First-principles data

NpPt15Al4 (P4/m)
functional: r2SCAN
calculated band gap: 0.00 eV

CoPd2 (Immm)
functional: PBE
formation energy: 0.03 eV per atom